Simulation summary

chalcopyrite InGaP2, wavelength: 10600 / at 10600 nm, r2SCAN carried to HSE06's gap by Miller's rule / largest effective NLO coefficient among phase-matching directions at 10600 nm 0.00 pm/V / phase-matched figure of merit d_eff²/n³ at 10600 nm 0.00 pm²/V² / powder SHG coefficient at 10600 nm 36.44 pm/V / max. d_SHG (all polarizations parallel, λ = 10600 nm) 49.79 pm/V